We ran r2SCAN on MgMoO₆Sr₂ [No. 87] and found that its highest longitudinal-optic (LO) polar mode frequency is 768 cm^-1.